Simulation summary

| Crystal | Theory | Remark | Result |
|---|---|---|---|
| V_O filled by one H in amorphous In-Zn-O, In:Zn = 1:5 | HISS | a learned potential made the glass; not checked against measurements | standard deviation over sites of the lowest single-hop migration barrier for H moving between metal atoms, charge state +1 0.64 eV |
| interstitial H in amorphous InGaZnO4 of low density (5.53 g/cm³) | HSE06 (relaxed in HSE06) | a learned potential made the glass; not checked against measurements; only 11 of 32 sites gave a value; in r2SCAN it would probably ionise first at some sites; a larger cell would probably lower r2SCAN's barrier at some sites | σ(Em,min) over sites, metal-bound H → OH, q = -1 0.33 eV |